perovskite SrTiO3 with 1 Ca for Sr in 8 formula units, stress-free
functional: HSE06 on r²SCAN+rVV10 geometries
remark: not checked against measurements
E − 0.875 E(perovskite SrTiO₃) − 0.125 E(perovskite CaTiO₃): 32.3 meV per formula unit